Simulation summary

crystal	space group	system	theory	remark	result	experiment
cubic AuAgPb2	Fm-3m	-	PBE	-	theoretical electronic band gap 0.00 eV	-
rhombohedral BiAlO3	R3m	ε_biax = +2.4% in the (0001) plane, all other strains zero	revPBE	-	strain-induced change in total energy 12.99 meV atom⁻¹; average of the two in-plane principal stresses (tension taken as positive) 6.937 GPa	-
α-CsPbBr3	-	ε_biax = +3% in the (111) plane, all other strains zero	PET-OMat-S (machine-learned potential)	-	strain-induced change in total energy 9.058 meV atom⁻¹; average of the two in-plane principal stresses (tension taken as positive) 1.050 GPa	-
TiSnS4	-	sheet, +2.4% biaxial strain in its plane	WC	doubtful: the gap is so narrow that the bands may be crossed or inverted	theoretical electronic band gap 0.11 eV	-
rhombohedral In2NSb	R3m	uniaxial strain ε = -1.5% along [11-20]	r²SCAN	-	mean density of states in a window of roughly ±0.2 eV centred on E_F 0.297 states/eV per atom; strain-induced change in total energy 0.972 meV atom⁻¹; σ_uniaxial (tensile > 0) -0.863 GPa	-
graphite (C)	P63/mmc	under +1.12% shear between [1-100] and [11-20]	PBE+D2	-	theoretical electronic band gap 0.00 eV	unstrained C (graphite, P63/mmc): band gap 0.0 eV (0 K)
tetragonal Ca2TiCrO6	P4/mmm	-	LDA	-	magnetization M 0.19 Bohr magnetons per atom	-
wurtzite AlP	-	uniaxial strain ε = -1% along [1-100]	PET-OMAD-S (machine-learned potential)	-	lowest zone-centre optic mode frequency (negative when imaginary) 95.18 cm-1	-
HfNb4C2N3	R3m	-0.8% biaxial strain in the (0001) plane	PBEsol	-	volume 10.8 Å³/atom	-
ZrTa4C5	R-3m	-	r²SCAN	-	lattice parameter a 3.190 angstrom; unit-cell edge length c 39.10 angstrom; ρ 12.66 g/cm3; mean nearest-neighbour distance 2.243 angstrom; minimum first-shell coordination distance d_min of Ta 2.231 angstrom; maximum distance from Ta to its first-shell neighbors 2.250 angstrom	-
MnCoNiAl	P4mm	-	RPBE	-	theoretical electronic band gap 0.00 eV	-
monoclinic YSc2In3N6	C2/m	+0.5% equibiaxial strain in (010)	revTPSS	doubtful	reciprocal of the direction-averaged inverse hole effective mass 0.671 mₑ	-
tetragonal SnSi4Ge5	I-4m2	ε_biax = -3.6% in the (001) plane, all other strains zero	PBEsol	-	strain-induced change in total energy 34.98 meV atom⁻¹; average of the two in-plane principal stresses (tension taken as positive) -7.376 GPa	-
monoclinic Sc2AlGa3N6	Pm	-	PBEsol	-	mean bond length between the Al site and its 6 nearest neighbours 2.108 angstrom	-
TaWCB	P-6m2	-	PET-OMAD-S (machine-learned potential)	-	B_0 242 GPa	-
rhombohedral Mo3C2P	R32	-1% equibiaxial strain in (0001)	PBE	-	volume 11.7 Å³/atom	-